formula	symmetry	functional	result
Mn3C	Pnma, No. 62	r2SCAN meta-GGA	bulk modulus B0 115 GPa
AgBi2InS5	Cmc2_1, No. 36	r2SCAN meta-GGA	hole effective mass along [100] 0.49 m₀; hole effective mass along b 3.6 m₀; m*h,∥c 4.3 m₀
Ca4RhZn3	Pmm2, No. 25	r2SCAN meta-GGA	enthalpy of formation -0.33 eV per atom
La3Mg3AuTl2	P-62m, No. 189	r2SCAN meta-GGA	lanthanum 5d density of states at the Fermi energy per eV per lanthanum atom 1.37; lanthanum 4f density of states at the Fermi energy per eV per lanthanum atom 0.10; gold 5d density of states at the Fermi energy per eV per gold atom 0.050; thallium 6s density of states at the Fermi energy per eV per thallium atom 0.015; thallium 6p density of states at the Fermi energy per eV per thallium atom 1.04
RhPd3B2	Pm	r2SCAN meta-GGA	rhodium 4d density of states at the Fermi energy per eV per rhodium atom 0.40; palladium 4d density of states at the Fermi energy per eV per palladium atom 0.16; boron 2p density of states at the Fermi energy per eV per boron atom 0.15
Pb4Zr2Ta2O13	P1, No. 1	HSE06 hybrid DFT	calculated min. direct gap 3.42 eV; calculated band gap with SOC 2.73 eV; calculated direct gap Eg,dir with spin-orbit coupling included 3.29 eV
ErZnTl	P6_3/mmc, No. 194	r2SCAN meta-GGA	ε2^inter(3 eV) 14; ε2^inter(5 eV) 7.6
C20H20F6O4PS8	P-1, No. 2	r2SCAN+rVV10	bare intraband plasma frequency ħω_p 0.79 eV; unscreened plasma energy (minimum over polarisation directions) 0.00 eV; position of the lowest plasmon resonance 0.77 eV; onset of interband transitions 8.75 eV; above-plasmon transparency window width 7.98 eV; percentage of solar radiation absorbed by an opaque slab 87 %
Cs2Pu2ZrS6	C2/m, No. 12	r2SCAN+rVV10	enthalpy of formation -1.93 eV per atom
Pr3SiN3Se2	R-3, No. 148	r2SCAN meta-GGA	average atomic basin volume of praseodymium from Bader analysis 19.9 Å³; average atomic basin volume of silicon from Bader analysis 3.3 Å³; average atomic basin volume of nitrogen from Bader analysis 17.0 Å³; average atomic basin volume of selenium from Bader analysis 35.7 Å³
La2Pd4Ga3Al	P-4m2, No. 115	r2SCAN meta-GGA	bare intraband plasma frequency ħω_p 4.40 eV; unscreened plasma energy (minimum over polarisation directions) 3.05 eV; position of the lowest plasmon resonance 12.55 eV; localized surface plasmon resonance quality factor −ε1/ε2 at 633 nm 0.53; percentage of solar radiation absorbed by an opaque slab 35 %; daylight transmission at 10 nm thickness 36 %
C11H12O2	P-1, No. 2	r2SCAN+rVV10	valence-band hole effective mass at an angle of 9° to the reciprocal axis c* 2.5 m₀; hole effective mass at 6° from [110] 4.0 m₀; hole effective mass at 8° from [1−10] 9.3 m₀
La3AlGe	Fmmm	r2SCAN meta-GGA	ε1 at 633 nm 0.98; dielectric loss factor ε″ at 633 nm wavelength 24
KGdP2O7·2H2O	P2_1/c, No. 14	r2SCAN meta-GGA	average volume per atom 12.2 A^3/atom
Na4PdIn3O8	C2/m, No. 12	r2SCAN meta-GGA	electron effective mass m* 1.60 m₀
UO2Br2	Pnma	r2SCAN meta-GGA	average volume per atom 23.6 A^3/atom